PBEsol on r²SCAN geometries predicts that Pd on Zr's site in amorphous ZrB2 (mean over sites) (remark: not checked against measurements; a learned potential made the glass; some hops differ from the host atom's; sites were chosen for an easy hop of the host's atom) has a solute–vacancy binding energy for an adjacent Zr vacancy (positive = attraction) of 0.27 eV.
r2SCAN gives O on N's site next to Sc on Ga's site in wurtzite GaN (space group P63mc) (charge +1) (remark: such values missed their lab check, which had only other elements) an initial-state E_B(defective) − E_B(pristine) for Ga 2p, averaged over 3 atoms 2.5 Å from the defect center of 0.85 eV.
r²SCAN molecular dynamics gives one impact of a neutral 25 eV Ar atom on a-SiO2 with 2.1 OSi(CH3)3 and 2.1 OH per nm² (incident along the surface normal, aim point 0.1 Å from the topmost Si, trajectory 1.55 Å from one H (1.8 Å above the top) and 1.67 Å from another H (1.9 Å above the top), T = 0 K) (remark: not checked against measurements; the total energy wasn't well conserved; one trajectory, not a mean; a learned potential made the glass) a final kinetic energy of the scattered Ar atom of 1.65 eV, a final-to-initial energy ratio of scattered Ar of 6.6 %, a kinetic energy of the CH3 ejected from the front of 0.61 eV and a rotational and vibrational kinetic energy of the CH3 ejected from the front (as it comes clear) of 0.29 eV.
harmonic transition-state theory on r²SCAN+rVV10//rev-vdW-DF2 predicts that the reaction O2* → 2 O* on Si-terminated ZrSi2(021) (axes c < a < b) (remark: the same calculation in rev-vdW-DF2 missed its lab check on barriers; it probably has a faster way to split; the saddle is mainly another motion than the bond's breaking) has a base-10 logarithm of the forward reaction rate constant in s⁻¹ at 200 °C of 11.6, a base-10 logarithm of the forward reaction rate constant in s⁻¹ at 300 °C of 11.8, a base-10 logarithm of the forward reaction rate constant in s⁻¹ at 400 °C of 11.9, a log10 of the reverse rate coefficient in s⁻¹ per surface site at 300 °C, for unit coverages of the reacting species of -32.2 and a log10 of the reaction probability per gas-surface collision at 300 °C of 0.0.
ωB97X-D3(BJ) gives the Mo(NH2)2F4···NH3 precursor complex on the gas-phase protolysis pathway to Mo(NH2)3F3 + HF (multiplicity: singlet) a ΔS(298 K, 1 bar) relative to separated reactants of -157.0 J/(mol K) and a sum of Hirshfeld charges on the atoms of the first reactant of -0.23 e.
HISS gives a vacancy on an As site with O incorporated, near the interface of Al2O3 on GaAs(001) with Ga termination (1.7 Å into the GaAs from interface 1, its upper cation-terminated (001) face against Al2O3) (remark: one site in one model; the defect moves or rebonds away from this site; includes a wider rearrangement of the stack; a lower state of another sort isn't counted; not checked against measurements) a passivation reaction energy relative to O2 molecules, with the Fermi level at GaAs midgap (negative if exothermic) of -3.38 eV and a passivation reaction energy (negative if exothermic) from H2O, releasing H2 (Fermi level at mid-gap of GaAs) of -0.62 eV.
LAK on r²SCAN geometries gives a Ga atom (neighbours O at 1.85, 1.94, 1.97, 1.99 and 2.04 Å; nearest metal Ga at 2.84 Å; 4.25 Å from the defect) at an O vacancy with one H 3.6 Å away (charge 0; as H on metal; the missing O was bonded to 3 In and 1 Ga; the metals nearest to the vacant site are Zn at 1.7 Å, Ga at 1.8 Å, In at 2.5 Å, Zn at 2.9 Å and Zn at 3.5 Å) in amorphous In-Ga-Zn-O (In:Ga:Zn = 3:1:2) (remark: a learned potential made the glass; this form is never the stable one in HSE06) a s-projected atomic spin population (PAW sphere) of 0.002 electrons, a n_p↑ − n_p↓ within the atomic PAW sphere of 0.002 electrons and a d-orbital spin population in the atom's PAW sphere of 0.000 electrons.
HISS gives near-interface W_Ga in an a-HfO2/a-InGa3Zn2O8 stack (0.9 Å into the amorphous InGa3Zn2O8 from interface 2, at a site bonded to 4 O, Fermi level at the VBM of amorphous InGa3Zn2O8, against bcc W and α-Ga) (remark: one site in one model; includes a wider rearrangement of the stack; a hybrid's energy for a metal is a doubtful reference; not checked against measurements) a formation energy of the +2 charge state of -5.51 eV.
r²SCAN molecular dynamics gives the recoil ejection of F from the surface of fluorinated monoclinic HfO2(001), with 7.6 bridging F per nm², then modified (O replaced by 2 F: 5.7 per nm²) (kick along the outward normal to the F atom, which has 3 F-Hf bonds to the surface and lies 2.37 Å below the highest atom, 1.06 nm² cell at 0 K, one trajectory after a recoil of 16.62 eV) an increase in potential energy at t = 4.18 fs of 0.73 eV, an increase in potential energy at t = 8.55 fs of 3.18 eV, an increase in potential energy at t = 12.65 fs of 5.81 eV, an increase in potential energy at t = 18.45 fs of 5.49 eV, an increase in potential energy at t = 25.92 fs of 6.12 eV and an increase in potential energy at t = 34.25 fs of 7.87 eV.
r²SCAN on r²SCAN+rVV10 geometries gives a surface Ge atom (bonded to 3 Ge, and to Si of the adsorbate; level with the adsorbate-free surface's top heavy atom) beside the adsorbed product of the step Ge-H* + SiCl4 → Ge-SiCl3* + HCl on H-covered Ge(100)-p(2×1) with all dimers doubly occupied (one H per dimer Ge) (0.78 nm⁻² coverage) (remark: the product may have lower forms) a ground-state QTAIM charge of Ge of -0.07 e and a Bader charge on core-ionised Ge, counting the hole's positive charge of -0.55 e.
r2SCAN predicts that an O atom (bonded to 3 In; 3.63 Å from the defect) at an O vacancy (charge +2; the missing O was bonded to 3 In; nearest metals In at 2.0 Å, In at 2.5 Å, In at 3.4 Å, In at 3.5 Å and In at 3.7 Å) in a-In-Zn-O (cation ratio In:Zn = 2:1) (remark: such values missed their lab check; a learned potential made the glass) has a ¹⁷O C_Q of 4.97 MHz and an asymmetry parameter η of the electric field gradient tensor of 0.41.
r2SCAN predicts that Sb(La) in hexagonal lanthanum(III) oxide (M_tot = 1 μ_B at q = -1, M_tot = 0 μ_B at q = -2, metastable state at q = -2) (remark: one charge is never the lowest (negative U); the host also self-traps holes; such barriers missed their lab check, and real ones can be far lower) has an E_b,p (classical, CC diagram, q = -2 before capture) of 1.40 eV and a Marcus-theory energy barrier to hole capture, initial charge -2 of 0.80 eV.
r2SCAN gives an O atom (bonded to 2 In and 2 Ga; 2.94 Å from the defect) at an O vacancy holding two H (charge 0; as two H on metals; the missing O was bonded to 1 In and 2 Ga; nearest metals Ga at 2.1 Å, In at 2.1 Å, Ga at 2.4 Å, Ga at 3.2 Å and In at 3.7 Å) in amorphous In-Ga-Zn-O (In:Ga:Zn = 3:2:1) (remark: not checked against measurements; a learned potential made the glass; with the core hole its sign may differ) an O 1s BE shift (initial state only) vs. mean O BE of the defect-free film of -0.01 eV and an O 1s binding energy shift without final-state effects, relative to the same atom in the absence of the defect of 0.14 eV.
HSE06 on r²SCAN+rVV10 geometries predicts that a bilayer of GaSe-type Ga2SeTe (Te-Ga-Ga-Se from the bottom) on SnSe2 in AbC BaaB stacking (anion positions in capital letters, lowest plane first, strained to remove the lattice mismatch) (remark: not checked against measurements) has a Γ-point valence band edge referenced to the upper vacuum level of -5.688 eV, a proportion of the valence-band-edge state localised in layer 1 from the bottom of 0.00 %, a proportion of the valence-band-edge state localised in layer 2 from the bottom of 100 %, a conduction band minimum at M relative to the top vacuum level of -5.437 eV, a CBM weight on layer 1 from the bottom of 98 % and a CBM weight on layer 2 from the bottom of 2 %.
PBEsol predicts that cuprous iodide (space group F-43m, no. 216) (under [100] uniaxial tensile stress) (remark: past the first instability in r2SCAN) has a true stress at 30% tensile strain of 10.6 GPa, a true stress at 32.5% tensile strain of 11.4 GPa, a true stress at 35% tensile strain of 12.1 GPa, a true stress at 37.5% tensile strain of 12.8 GPa, a true stress at 40% tensile strain of 13.5 GPa and a true stress at 42.5% tensile strain of 14.0 GPa.
HSE06 predicts that the Al(Si)-Hf(Si) complex in β-silicon nitride (charge 0, spin 1/2, about Cs symmetry, nucleus: N with 1 Si at 1.72 Å, 1 Al at 1.86 Å and 1 Hf at 2.02 Å, with the most spin) has a N_p↑ − N_p↓ in the atom's PAW sphere of 0.456 electrons.